{"formula": "MnCuTe2", "sg": "Pna21", "xc": "r²SCAN", "enthalpy of formation [eV per atom]": -0.3}
{"formula": "FeCoCa2O6", "sg": "I4/m", "xc": "r2SCAN+U", "enthalpy of formation [eV per atom]": -2.0}